At the PBEsol (partly with r2SCAN force constants) + T-matrix and Boltzmann transport level, a molybdenum-for-indium substitution (MoIn) in bixbyite indium oxide (indium site of C2 point symmetry, charge q = +3, scattering from mobile carriers omitted, [defect] = 1 × 10²⁶ m⁻³) (remark: the same calculation in r2SCAN missed its lab check on dopants that give free carriers; the defect's scattering is probably a little low) shows a mean phonon-defect scattering rate from the force-constant change alone (0.5 THz) of 0.098 ns⁻¹, a mean phonon-defect scattering rate from the force-constant change alone (1 THz) of 1.4 ns⁻¹, a mean phonon-defect scattering rate from the force-constant change alone (1.5 THz) of 7.2 ns⁻¹, a mean phonon-defect scattering rate from the force-constant change alone (2 THz) of 29 ns⁻¹, a mean phonon-defect scattering rate from the force-constant change alone (3 THz) of 120 ns⁻¹ and a mean phonon-defect scattering rate from the force-constant change alone (4 THz) of 120 ns⁻¹.

According to HSE06 (partly with r2SCAN force constants) + T-matrix and Boltzmann transport, P on Sn's site in rutile SnO2 in P42/mnm (charge +1, no free-carrier scattering, 1e20 defects/cm³) (remark: the same calculation in r2SCAN missed its lab check on dopants that give free carriers; the defect's scattering is probably a little low) has a mean phonon-defect scattering rate from the force-constant change alone (1.5 THz) of 0.52 ns⁻¹, a mean phonon-defect scattering rate from the force-constant change alone (2 THz) of 1.9 ns⁻¹, a mean phonon-defect scattering rate from the force-constant change alone (3 THz) of 31 ns⁻¹, a mean phonon-defect scattering rate from the force-constant change alone (4 THz) of 68 ns⁻¹, a mean phonon-defect scattering rate from the force-constant change alone (6 THz) of 82 ns⁻¹ and a mean phonon-defect scattering rate from the force-constant change alone (8 THz) of 120 ns⁻¹.

According to r2SCAN + T-matrix and Boltzmann transport, an interstitial nitrogen atom (N$_{i}$) in diamond cubic silicon in Fd-3m (uncharged, spin moment 1 μ$_{B}$ per defect, 1e20 defects per cm³) (remark: this method missed its lab check; leaves out scattering by the defect's spin or reorientation) has a mean phonon-defect scattering rate from the force-constant change alone (1 THz) of 0.045 ns⁻¹, a mean phonon-defect scattering rate from the force-constant change alone (1.5 THz) of 0.26 ns⁻¹, a mean phonon-defect scattering rate from the force-constant change alone (2 THz) of 1.0 ns⁻¹, a mean phonon-defect scattering rate from the force-constant change alone (3 THz) of 24 ns⁻¹, a mean phonon-defect scattering rate from the force-constant change alone (4 THz) of 98 ns⁻¹ and a mean phonon-defect scattering rate from the force-constant change alone (6 THz) of 92 ns⁻¹.

According to r2SCAN + T-matrix and Boltzmann transport, a ruthenium-for-carbon substitution (RuC) in 4H-silicon carbide (4H polytype, quasi-cubic C site, charge q = 0, defect density 1 × 10²⁰ cm⁻³) (remark: this method missed its lab check) has a mean phonon-defect scattering rate from the force-constant change alone (2 THz) of 0.17 ns⁻¹, a mean phonon-defect scattering rate from the force-constant change alone (3 THz) of 1.1 ns⁻¹, a mean phonon-defect scattering rate from the force-constant change alone (4 THz) of 92 ns⁻¹, a mean phonon-defect scattering rate from the force-constant change alone (6 THz) of 180 ns⁻¹, a mean phonon-defect scattering rate from the force-constant change alone (8 THz) of 120 ns⁻¹ and a mean phonon-defect scattering rate from the force-constant change alone (12 THz) of 120 ns⁻¹.

At the r2SCAN + T-matrix and Boltzmann transport level, a germanium-for-gallium substitution (GeGa) in gallium antimonide-I (charge state +1, free-carrier scattering neglected, defect concentration 1 × 10²⁰ cm⁻³) (remark: this method missed its lab check on dopants that give free carriers; the defect's scattering is probably a little low; the change in the bonds probably reaches beyond the atoms calculated) shows a mean phonon-defect scattering rate from the force-constant change alone (0.5 THz) of 0.0026 ns⁻¹, a mean phonon-defect scattering rate from the force-constant change alone (1 THz) of 0.052 ns⁻¹, a mean phonon-defect scattering rate from the force-constant change alone (1.5 THz) of 2.2 ns⁻¹, a mean phonon-defect scattering rate from the force-constant change alone (2 THz) of 6.9 ns⁻¹ and a mean phonon-defect scattering rate from the force-constant change alone (3 THz) of 0.58 ns⁻¹.

According to PBEsol (partly with r2SCAN force constants) + T-matrix and Boltzmann transport, a titanium-for-magnesium substitution (TiMg) in MgO (magnesium oxide) in Fm-3m (charge state +2, free-carrier scattering neglected, defect concentration 1 × 10²⁰ cm⁻³) (remark: the same calculation in r2SCAN missed its lab check on dopants that give free carriers; the defect's scattering is probably a little low) has a mean phonon-defect scattering rate from the force-constant change alone (2 THz) of 0.13 ns⁻¹, a mean phonon-defect scattering rate from the force-constant change alone (3 THz) of 0.65 ns⁻¹, a mean phonon-defect scattering rate from the force-constant change alone (4 THz) of 1.8 ns⁻¹, a mean phonon-defect scattering rate from the force-constant change alone (6 THz) of 25 ns⁻¹, a mean phonon-defect scattering rate from the force-constant change alone (8 THz) of 95 ns⁻¹ and a mean phonon-defect scattering rate from the force-constant change alone (12 THz) of 170 ns⁻¹.

At the PBEsol (partly with r2SCAN force constants) + T-matrix and Boltzmann transport level, an interstitial hydrogen atom (H$_{i}$) in BN (boron nitride) in F-43m (uncharged, spin moment 1 μ$_{B}$ per defect, 1e20 defects per cm³) (remark: the same calculation in r2SCAN missed its lab check; leaves out scattering by the defect's spin or reorientation; from a small supercell, whose images affect the defect strongly) shows a mean phonon-defect scattering rate from the force-constant change alone (3 THz) of 0.046 ns⁻¹, a mean phonon-defect scattering rate from the force-constant change alone (4 THz) of 0.16 ns⁻¹, a mean phonon-defect scattering rate from the force-constant change alone (6 THz) of 0.97 ns⁻¹, a mean phonon-defect scattering rate from the force-constant change alone (8 THz) of 4.0 ns⁻¹, a mean phonon-defect scattering rate from the force-constant change alone (12 THz) of 69 ns⁻¹ and a mean phonon-defect scattering rate from the force-constant change alone (16 THz) of 74 ns⁻¹.

According to PBEsol (partly with r2SCAN force constants) + T-matrix and Boltzmann transport, an interstitial silicon atom (Si$_{i}$) in B3 aluminum arsenide (charge state +2, free-carrier scattering neglected, defect concentration 1 × 10²⁰ cm⁻³) (remark: the same calculation in r2SCAN missed its lab check on dopants that give free carriers; the defect's scattering is probably a little low) has a mean phonon-defect scattering rate from the force-constant change alone (0.5 THz) of 0.035 ns⁻¹, a mean phonon-defect scattering rate from the force-constant change alone (1 THz) of 0.80 ns⁻¹, a mean phonon-defect scattering rate from the force-constant change alone (1.5 THz) of 12 ns⁻¹, a mean phonon-defect scattering rate from the force-constant change alone (2 THz) of 130 ns⁻¹, a mean phonon-defect scattering rate from the force-constant change alone (3 THz) of 78 ns⁻¹ and a mean phonon-defect scattering rate from the force-constant change alone (4 THz) of 75 ns⁻¹.

At the PBEsol (partly with r2SCAN force constants) + T-matrix and Boltzmann transport level, a germanium-for-gallium substitution (GeGa) in zinc-blende gallium phosphide (charge state +1, free-carrier scattering neglected, defect concentration 1 × 10²⁰ cm⁻³) (remark: the same calculation in r2SCAN missed its lab check on dopants that give free carriers; the defect's scattering is probably a little low) shows a mean phonon-defect scattering rate from the force-constant change alone (0.5 THz) of 0.00065 ns⁻¹, a mean phonon-defect scattering rate from the force-constant change alone (1 THz) of 0.011 ns⁻¹, a mean phonon-defect scattering rate from the force-constant change alone (1.5 THz) of 0.067 ns⁻¹, a mean phonon-defect scattering rate from the force-constant change alone (2 THz) of 0.56 ns⁻¹ and a mean phonon-defect scattering rate from the force-constant change alone (3 THz) of 12 ns⁻¹.

At the PBEsol (partly with r2SCAN force constants) + T-matrix and Boltzmann transport level, Cr on Si's site in zinc-blende GeSi in F-43m (ordered model, neutral, 2 unpaired electrons, 1e20 defects/cm³) (remark: the same calculation in r2SCAN missed its lab check; leaves out scattering by the defect's spin or reorientation; from a small supercell, whose images affect the defect strongly; the real, disordered material conducts heat much less well) shows a mean phonon-defect scattering rate from the force-constant change alone (0.5 THz) of 0.040 ns⁻¹, a mean phonon-defect scattering rate from the force-constant change alone (1 THz) of 0.74 ns⁻¹, a mean phonon-defect scattering rate from the force-constant change alone (1.5 THz) of 5.4 ns⁻¹, a mean phonon-defect scattering rate from the force-constant change alone (2 THz) of 65 ns⁻¹, a mean phonon-defect scattering rate from the force-constant change alone (3 THz) of 80 ns⁻¹ and a mean phonon-defect scattering rate from the force-constant change alone (4 THz) of 71 ns⁻¹.

According to HSE06 (partly with r2SCAN force constants) + T-matrix and Boltzmann transport, a fluorine-for-arsenic substitution (FAs) in cubic indium arsenide in F-43m (charge state +2, off-center F, free-carrier scattering neglected, defect concentration 1×10²⁰ cm⁻³) (remark: the same calculation in r2SCAN missed its lab check on dopants that give free carriers; the defect's scattering is probably a little low) has a mean phonon-defect scattering rate from the force-constant change alone (0.5 THz) of 0.78 ns⁻¹, a mean phonon-defect scattering rate from the force-constant change alone (1 THz) of 45 ns⁻¹, a mean phonon-defect scattering rate from the force-constant change alone (1.5 THz) of 75 ns⁻¹ and a mean phonon-defect scattering rate from the force-constant change alone (2 THz) of 81 ns⁻¹.

According to r2SCAN + T-matrix and Boltzmann transport, an interstitial arsenic atom (As$_{i}$) in beta-silicon nitride (q = +2, 1 unpaired spin, defect density 1e20 cm⁻³, without phonon-carrier scattering) (remark: this method missed its lab check on dopants that give free carriers; the defect's scattering is probably a little low; leaves out scattering by the defect's spin or reorientation; this method makes the pure crystal's conductivity far too high; rough, as an atom is too loosely held to be harmonic) has a mean phonon-defect scattering rate from the force-constant change alone (2 THz) of 0.44 ns⁻¹, a mean phonon-defect scattering rate from the force-constant change alone (3 THz) of 4.1 ns⁻¹, a mean phonon-defect scattering rate from the force-constant change alone (4 THz) of 5.9 ns⁻¹, a mean phonon-defect scattering rate from the force-constant change alone (6 THz) of 49 ns⁻¹, a mean phonon-defect scattering rate from the force-constant change alone (8 THz) of 130 ns⁻¹ and a mean phonon-defect scattering rate from the force-constant change alone (12 THz) of 130 ns⁻¹.

According to HSE06 (partly with r2SCAN force constants) + T-matrix and Boltzmann transport, a tin-for-gallium substitution (SnGa) in β-gallium oxide in C2/m (1×10²⁰ defects per cm³ on octahedral gallium sites, each of charge +1, ignoring scattering by free electrons and holes) (remark: the same calculation in r2SCAN missed its lab check on dopants that give free carriers; the defect's scattering is probably a little low) has a mean phonon-defect scattering rate from the force-constant change alone (1.5 THz) of 0.24 ns⁻¹, a mean phonon-defect scattering rate from the force-constant change alone (2 THz) of 1.5 ns⁻¹, a mean phonon-defect scattering rate from the force-constant change alone (3 THz) of 4.7 ns⁻¹, a mean phonon-defect scattering rate from the force-constant change alone (4 THz) of 22 ns⁻¹ and a mean phonon-defect scattering rate from the force-constant change alone (6 THz) of 23 ns⁻¹.

At the PBEsol (partly with r2SCAN force constants) + T-matrix and Boltzmann transport level, a beryllium-for-aluminum substitution (BeAl) in wurtzite aluminum nitride (charge state -1, free-carrier scattering neglected, defect concentration 1 × 10²⁰ cm⁻³) (remark: the same calculation in r2SCAN missed its lab check on dopants that give free carriers; the defect's scattering is probably a little low) shows a mean phonon-defect scattering rate from the force-constant change alone (2 THz) of 0.053 ns⁻¹, a mean phonon-defect scattering rate from the force-constant change alone (3 THz) of 0.38 ns⁻¹, a mean phonon-defect scattering rate from the force-constant change alone (4 THz) of 1.4 ns⁻¹, a mean phonon-defect scattering rate from the force-constant change alone (6 THz) of 11 ns⁻¹, a mean phonon-defect scattering rate from the force-constant change alone (8 THz) of 45 ns⁻¹ and a mean phonon-defect scattering rate from the force-constant change alone (12 THz) of 110 ns⁻¹.

According to r2SCAN + T-matrix and Boltzmann transport, a cadmium-for-zinc substitution (CdZn) in wurtzite zinc oxide in P6$_{3}$mc (neutral, defect concentration 1 × 10²⁰ cm⁻³) (remark: this method missed its lab check) has a mean phonon-defect scattering rate from the force-constant change alone (1.5 THz) of 1.5 ns⁻¹, a mean phonon-defect scattering rate from the force-constant change alone (2 THz) of 8.4 ns⁻¹, a mean phonon-defect scattering rate from the force-constant change alone (3 THz) of 29 ns⁻¹ and a mean phonon-defect scattering rate from the force-constant change alone (4 THz) of 16 ns⁻¹.

At the PBEsol (partly with r2SCAN force constants) + T-matrix and Boltzmann transport level, an iron-for-boron substitution (FeB) in cubic boron arsenide (charge state +1, free-carrier scattering neglected, defect concentration 1 × 10²⁰ cm⁻³) (remark: the same calculation in r2SCAN missed its lab check on dopants that give free carriers; from a small supercell, whose images affect the defect strongly) shows a mean phonon-defect scattering rate from the force-constant change alone (1.5 THz) of 0.25 ns⁻¹, a mean phonon-defect scattering rate from the force-constant change alone (2 THz) of 0.80 ns⁻¹, a mean phonon-defect scattering rate from the force-constant change alone (3 THz) of 5.5 ns⁻¹, a mean phonon-defect scattering rate from the force-constant change alone (4 THz) of 96 ns⁻¹, a mean phonon-defect scattering rate from the force-constant change alone (6 THz) of 49 ns⁻¹ and a mean phonon-defect scattering rate from the force-constant change alone (8 THz) of 28 ns⁻¹.